DFT results

Crystal  Symmetry  Theory  G [GPa]  E [GPa]  Poisson's ratio ν  Volumetric mass density [g cm⁻³]  K [GPa]  AU
V₃CrFe₂  Cmmm  r²SCAN  93.6  216  0.15  6.86  104  0.01
PtIn₃  Cmcm  r²SCAN  33.2  88.5  0.33  10.4  87.8  1.0
Ca₂MgIr₄Ge₃  P4̄m2  r²SCAN  48.7  131  0.34  10  137  0.24
TlAg(CO₃)₂  R3̄  r²SCAN  20.2  55.7  0.38  5.82  69.9  0.94
La6As2Se3S  C2/m  r²SCAN+rVV10  41.5  105  0.27  6.17  75.5  1.7
TiNiCuZn  F4̄3m  r²SCAN  56.0  151  0.35  7.71  162  2.4
DyPdAs  Pnma  r²SCAN  55.9  145  0.29  9.97  116  0.13
MgZnTe₂  Pna2₁  r²SCAN+rVV10  17.1  45.6  0.33  4.66  44.6  0.21